First-principles data

## WMo3S8 (space group Pmm2)
GFN1-xTB (tight binding) results
remark: doubtful: it relaxed to a cell whose proportions differ from the given one's by over 8%
hole effective mass (harmonic mean over directions): 0.943 m0

## NaCsSe (space group F-43m)
r²SCAN results
low-frequency dielectric constant: 10.4